DFT results

Crystal  Symmetry  Functional  Result
La4B4Cl5  C2/m, No. 12  DFT (r2SCAN)  La 5d PDOS per atom integrated over occupied states 1.7; EF-referenced center of mass of the occupied La 5d partial DOS -3.80 eV; La 4f PDOS per atom integrated over occupied states 0.2; EF-referenced center of mass of the occupied La 4f partial DOS -3.01 eV; B 2p PDOS per atom integrated over occupied states 2.3; EF-referenced center of mass of the occupied B 2p partial DOS -3.76 eV
Mg8AuGa2  C2/m, No. 12  DFT (r2SCAN)  Au 5d PDOS per atom integrated over occupied states 9.8; EF-referenced center of mass of the occupied Au 5d partial DOS -5.36 eV; Ga 4s PDOS per atom integrated over occupied states 1.7; EF-referenced center of mass of the occupied Ga 4s partial DOS -6.51 eV; Ga 4p PDOS per atom integrated over occupied states 3.9; EF-referenced center of mass of the occupied Ga 4p partial DOS -2.49 eV
Na3LiPu2Te6  C2/m, No. 12  r²SCAN+rVV10  Pu 6d PDOS per atom integrated over occupied states 2.4; Pu 5f PDOS per atom integrated over occupied states 5.2; VBM-referenced center of mass of the occupied Pu 5f partial DOS -1.32 eV; Te 5s PDOS per atom integrated over occupied states 1.7; VBM-referenced center of mass of the occupied Te 5s partial DOS -9.93 eV; Te 5p PDOS per atom integrated over occupied states 4.6
La4Cu6MgS10  P-1, No. 2  DFT (r2SCAN)  La 5d PDOS per atom integrated over occupied states 1.8; La 4f PDOS per atom integrated over occupied states 0.2; VBM-referenced center of mass of the occupied La 4f partial DOS -1.95 eV; Cu 3d PDOS per atom integrated over occupied states 9.7; VBM-referenced center of mass of the occupied Cu 3d partial DOS -2.01 eV; S 3p PDOS per atom integrated over occupied states 4.9